Calculations on F4 La4 S1 Se3 (Fmm2) with vdW-DF2 yield a ΔHf of -3.25 eV/atom.